DFT results

r²SCAN predicts that DyRh3C (Pm-3m, no. 221) has a density of states at the Fermi level of 0.097 per eV per atom.
r²SCAN predicts that Ba6Rh2PdAu (R3, no. 146) has a density of states at the Fermi level of 0.66 per eV per atom.